Simulation summary

Na4OBr2 (I4/mmm), (001) surface, 21.8 Å film
functional: SevenNet-l3i5 (machine-learned potential)
surface energy γ: 0.13 J m⁻²

cinnabar HgTe (P3121), (10-10) surface, 6.5 Å film
functional: GGA-PBEsol
surface energy γ: 0.26 J m⁻²

(0001)-oriented alpha-Al2O3 surface, d_slab = 4.4 Å
functional: r²SCAN
remark: doubtful: it includes the strain energy of another functional's geometry
surface energy γ: 1.93 J m⁻²
experimental value: Al2O3 (R-3c): mean surface energy = 1 J/m² (from equilibrium with liquid nickel, sessile drop)

wurtzite CdTe (P63mc), (11-20) surface, 11.5 Å film
functional: r²SCAN
surface energy γ: 0.24 J m⁻²

(001)-oriented CrB-type CaSi surface (Cmcm), d_slab = 7.8 Å
functional: PW91
remark: doubtful: it includes the strain energy of another functional's geometry
surface energy γ: 0.81 J m⁻²

(010)-oriented CoCuSi2 surface (Pmc21), d_slab = 17.3 Å
functional: SevenNet-0 (machine-learned potential)
surface energy γ: 1.37 J m⁻²

(0001)-oriented rhombohedral In2O3 surface, d_slab = 7.4 Å
functional: revPBE
remark: doubtful: it includes the strain energy of another functional's geometry
surface energy γ: 0.92 J m⁻²

(100)-oriented NbMo surface (Cmmm), d_slab = 8.1 Å
functional: SevenNet-l3i5 (machine-learned potential)
surface energy γ: 2.55 J m⁻²

(11-20)-oriented ordered Sc2In0.5Ga0.5 surface (P-6m2), d_slab = 7.4 Å
functional: MACE-MPA-0 (machine-learned potential)
surface energy γ: 1.11 J m⁻²

GaAlS3 (C2/m), (100) surface, 15.1 Å film
functional: RPBE
remark: doubtful: it includes the strain energy of another functional's geometry
surface energy γ: 0.07 J m⁻²

(11-20)-oriented ordered Cd0.5Zn0.5Te surface (R3m), d_slab = 9.0 Å
functional: MACE-MPA-0 (machine-learned potential)
surface energy γ: 0.15 J m⁻²

(11-20)-oriented ordered W0.5Mo0.5N surface (P3m1), d_slab = 4.4 Å
functional: GGA-PBEsol
surface energy γ: 1.63 J m⁻²

(11-20)-oriented GaAs surface (P63/mmc), d_slab = 5.6 Å
functional: PET-OMat-S (machine-learned potential)
surface energy γ: 0.37 J m⁻²
experimental value: GaAs (zinc-blende, F-43m): surface energy = 0.86 J/m² ((110) face)

(010)-oriented InGa2P2As surface (Cm), d_slab = 4.0 Å
functional: SevenNet-l3i5 (machine-learned potential)
surface energy γ: 0.50 J m⁻²

(0001)-oriented 2H-Ag surface, d_slab = 12.1 Å
functional: PET-OMAD-S (machine-learned potential)
surface energy γ: 0.97 J m⁻²
experimental value: Ag (Fm-3m): mean surface energy = 1.12 J/m² (at the melting point)

(10-10)-oriented NiCdSn2 surface (P-3m1), d_slab = 7.3 Å
functional: GGA-PBE
remark: doubtful: it includes the strain energy of another functional's geometry
surface energy γ: 0.66 J m⁻²

(11-20)-oriented trigonal LiNbO3 surface, d_slab = 5.1 Å
functional: PET-OMAD-S (machine-learned potential)
surface energy γ: 0.95 J m⁻²

TaNb2C3 (Immm), (001) surface, 14.3 Å film
functional: PET-MAD-S 1.6 (machine-learned potential)
surface energy γ: 3.28 J m⁻²

(11-20)-oriented TiCrC2 surface (R-3m), d_slab = 7.3 Å
functional: PET-OMat-S (machine-learned potential)
surface energy γ: 2.52 J m⁻²

TiSiC2 (P63mc), (10-10) surface, 13.8 Å film
functional: PET-OMAD-S (machine-learned potential)
surface energy γ: 1.65 J m⁻²

(100)-oriented 2H Cu3Al martensite surface, d_slab = 8.5 Å
functional: PBEsol+D3(BJ)
remark: doubtful: it includes the strain energy of another functional's geometry
surface energy γ: 2.48 J m⁻²

(11-20)-oriented ordered GaP0.5As0.5 surface (P3m1), d_slab = 7.8 Å
functional: DFT-LDA
surface energy γ: 0.77 J m⁻²

(100)-oriented PbSi2C3 surface (Imm2), d_slab = 4.9 Å
functional: PET-OMat-S (machine-learned potential)
surface energy γ: 1.81 J m⁻²

(001)-oriented monoclinic Ga2O3 surface, d_slab = 16.9 Å
functional: r²SCAN
surface energy γ: 1.34 J m⁻²